rMS-RPBEl gives CaPbF4 (P4/mmm) an E$_{mix}$ (ref. CaF$_{2}$ and PbF$_{2}$, both Fm$\bar{3}$m) of 14.64 meV/atom.